First-principles data

Task: estimate the r2SCAN+SOC result for the neutral Ga self-interstitial in GaZrSe in #129 (pure-element reservoirs, 24-atom supercell) (remark: doubtful: it includes the strain energy of another functional's geometry).
Answer: E_form 0.71 eV

Task: estimate the HSE06+D3(BJ) result for Se substituting for I (site 2 of 8) in 8H-CdI2 in P3m1 (1 in 24).
Answer: calculated widest DOS gap near the Fermi level EF 1.918 eV, calculated E_LUMO − E_HOMO 1.018 eV, net spin magnetic moment per cell 1 μ_B and largest local spin magnetic moment μ_spin 0.584 μ_B
As measured, undoped CdI2 (phase not stated) has a band gap of 3.48 eV.